Simulation summary

Within r2SCAN+rVV10, Cs3MgCd2Cl9 in P-3m1, trigonal is found to have an electron DOS mass mde of 0.32 m_0, an effective density of states for electrons at T = 300 K of 4.6e+18 cm⁻³, an energy distance from the lowest conduction band to the next of 2.58 eV, a valence-band hole effective mass of 2.9 m_0, an effective hole mass for density of states calculations of 10 m_0 and a VB effective density of states at 300 K of 8.1e+20 cm⁻³. P2Se2O9 in Cc, monoclinic was studied in r2SCAN, where its electron DOS mass mde equals 12 m_0, its effective density of states for electrons at T = 300 K equals 1.1e+21 cm⁻³, its energy distance from the lowest conduction band to the next equals 0.00 eV, its valence-band hole effective mass equals 2.0 m_0, its effective hole mass for density of states calculations equals 1.8 m_0 and its VB effective density of states at 300 K equals 6.3e+19 cm⁻³. C6H8N4O2 in P21/c, monoclinic was studied in r2SCAN+rVV10, where its electron DOS mass mde equals 8.3 m_0, its effective density of states for electrons at T = 300 K equals 6e+20 cm⁻³, its energy distance from the lowest conduction band to the next equals 0.00 eV, its valence-band hole effective mass equals 2.4 m_0, its effective hole mass for density of states calculations equals 3.7 m_0 and its VB effective density of states at 300 K equals 1.8e+20 cm⁻³. Cs2RbGdF6 in Fm-3m was studied in r2SCAN, where its electron DOS mass mde equals 0.34 m_0, its effective density of states for electrons at T = 300 K equals 5e+18 cm⁻³, its separation between the lowest conduction band and the next one of the same spin equals 0.15 eV, its energy distance to the bottom of the conduction band of opposite spin equals 0.06 eV, its valence-band hole effective mass equals 7.3 m_0 and its effective hole mass for density of states calculations equals 27 m_0. Cs6PbBr8 in R-3, rhombohedral was studied in r2SCAN+rVV10, where its electron DOS mass mde equals 8.5 m_0, its effective density of states for electrons at T = 300 K equals 6.2e+20 cm⁻³, its energy distance from the lowest conduction band to the next equals 0.01 eV, its valence-band hole effective mass equals 12 m_0, its effective hole mass for density of states calculations equals 9.3 m_0 and its VB effective density of states at 300 K equals 7.1e+20 cm⁻³. Na3La9O3(BO3)8 in P-62m, hexagonal was studied in r2SCAN, where its electron DOS mass mde equals 1.4 m_0, its effective density of states for electrons at T = 300 K equals 4.3e+19 cm⁻³, its energy distance from the lowest conduction band to the next equals 0.28 eV, its valence-band hole effective mass equals 2.8 m_0, its effective hole mass for density of states calculations equals 3.7 m_0 and its VB effective density of states at 300 K equals 1.8e+20 cm⁻³. Within r2SCAN, AgPtGaO4 in Imma, orthorhombic is found to have an electron DOS mass mde of 0.56 m_0, an effective density of states for electrons at T = 300 K of 1e+19 cm⁻³, an energy distance from the lowest conduction band to the next of 0.50 eV, a valence-band hole effective mass of 2.8 m_0, an effective hole mass for density of states calculations of 4.5 m_0 and a VB effective density of states at 300 K of 2.4e+20 cm⁻³. CoMnO3 in C2/m was studied in r2SCAN+U, where its electron DOS mass mde equals 2.6 m_0, its effective density of states for electrons at T = 300 K equals 1e+20 cm⁻³, its separation between the lowest conduction band and the next one of the same spin equals 0.00 eV, its energy distance to the bottom of the conduction band of opposite spin equals 0.88 eV, its valence-band hole effective mass equals 4.1 m_0 and its effective hole mass for density of states calculations equals 4.4 m_0. Na2CaPbBr6 in R3 was studied in r2SCAN+rVV10, where its electron DOS mass mde equals 1.5 m_0, its effective density of states for electrons at T = 300 K equals 4.7e+19 cm⁻³, its energy distance from the lowest conduction band to the next equals 0.26 eV, its valence-band hole effective mass equals 3.8 m_0, its effective hole mass for density of states calculations equals 9.0 m_0 and its VB effective density of states at 300 K equals 6.8e+20 cm⁻³. Fr2PdS2 in Immm, orthorhombic was studied in r2SCAN+rVV10, where its electron DOS mass mde equals 5.4 m_0, its effective density of states for electrons at T = 300 K equals 3.1e+20 cm⁻³, its energy distance from the lowest conduction band to the next equals 1.74 eV, its valence-band hole effective mass equals 1.1 m_0, its effective hole mass for density of states calculations equals 1.0 m_0 and its VB effective density of states at 300 K equals 2.7e+19 cm⁻³. NaTl2RhCl6 in Fm-3m was studied in r2SCAN+rVV10, where its electron DOS mass mde equals 1.6 m_0, its effective density of states for electrons at T = 300 K equals 5e+19 cm⁻³, its energy distance from the lowest conduction band to the next equals 0.70 eV, its valence-band hole effective mass equals 3.1 m_0, its effective hole mass for density of states calculations equals 18 m_0 and its VB effective density of states at 300 K equals 1.9e+21 cm⁻³. Within r2SCAN+U+rVV10, RbBiMnI6 in P312, trigonal is found to have an electron DOS mass mde of 1.9 m_0, an effective density of states for electrons at T = 300 K of 6.5e+19 cm⁻³, a separation between the lowest conduction band and the next one of the same spin of 0.01 eV, a valence-band hole effective mass of 10 m_0, an effective hole mass for density of states calculations of 11 m_0 and a VB effective density of states at 300 K of 9.4e+20 cm⁻³.